First-principles data

compound & system & functional & remark & result \\
\hline
OH-terminated amorphous InGaZnO$_{4}$ (6.9 OH nm⁻²) & band of the bend of OH bonded to Hf and In (the lower in wavenumber of 2 such; one mode per cell) at the reacting site before the step O-H* + O-HfCl3* → (O)2HfCl2* + HCl (earlier: HfCl4 binds at O-H and loses Cl as HCl), in-plane cell area of 1.2 nm² & GGA-PBEsol & such values missed their lab check in r2SCAN+rVV10; one small patch, and a learned potential made the glass & harmonic wavenumber 961 cm-1 \\
β-Si$_{3}$N$_{4}$(0001) (NH$_{2}$: 6.0 nm⁻², NH: 6.0 nm⁻²) & etch step (*N)2(*NH)SiF + HF(g) + MeOH(g) → (*N)2SiF2···*NH2 + CH3OH(g) (HF adding across the Si-N back bond (to *NH), with MeOH as the proton's relay), simulation cell of 1.50 nm² & rev-vdW-DF2//r2SCAN+rVV10 & not checked against measurements & co-adsorption energy of both molecules before reaction (negative if bound) -1.43 eV; reaction energy (from the separated reactants to the separated products) 0.17 eV; reaction energy (from the separated reactants to the adsorbed products, before desorption) -0.46 eV; desorption energy of the gaseous product 0.63 eV \\
the reaction SiH4* → SiH3* + H* on Si-terminated tetragonal MoSi2(112) precovered with 8.1 Cl per nm² & 1.24 nm² cell & rev-vdW-DF2 & this method missed its lab check on clean surfaces' barriers; the layer has a lower arrangement that the search missed; the surface itself rearranges; the layer rearranges into a higher form than its reference, and a lower one may exist; may include a further rebuilding of the surface; a lower path, on which other bonds change too, may exist & energy of the transition state relative to the gas-phase reactant 0.98 eV; energy of the transition state less that on the clean surface, both relative to the gas 0.75 eV \\
fluorinated w-ZnO(10$\bar{1}$0), 11.9 F nm⁻² & F atom (in F6W; bonded to W; one of 2 alike) of reacted WF6 (split into F5W (on O and Zn) and F (on Zn)), surface coverage 0.75 nm⁻² & r2SCAN on r2SCAN+rVV10 geometries & the surface is metastable, as it has a lower form; other products may be lower & Bader charge of F (ground state) -0.56 e \\